Task: estimate the ωB97M-V//r2SCAN+rVV10 result for the reaction N-H* + SiMe3(NMe2) → N-SiMe3* + HNMe2 (first ligand exchange) on 2×1-reconstructed Si(100) with NH2 and H sharing each dimer and no alternation of the NH2 side along the row (surface supercell of 1.18 nm²) (remark: not checked against measurements).
Answer: adsorption energy prior to reaction, negative for binding -0.54 eV, energy of the separated products relative to the separated reactants -0.40 eV, reaction energy from separated reactants to adsorbed products, before desorption -0.84 eV and desorption energy of the gaseous product 0.44 eV

Q: What does rev-vdW-DF2//r2SCAN+rVV10 give for the etch step (*O)3Si(OH) + HF(g) → (*O)3SiF + H2O(g) (HF replacing OH) on amorphous SiO2 with 2.1 OSiMe3 and 2.1 OH per nm² (at the Si that starts bonded to O at 1.60, O at 1.61, O at 1.62 and O at 1.65 Å, whose 1.62 Å bond breaks, 1.45 nm² cell) (remark: not checked against measurements; one patch of a glass that a learned potential made; one site of one small amorphous model)?
A: The pre-reaction adsorption energy (negative = favorable) is -0.48 eV, the ΔE_rxn with reactants and products at infinite separation is -0.10 eV, the reaction energy from separated reactants to adsorbed products is -0.64 eV and the desorption energy of the gas-phase product is 0.54 eV.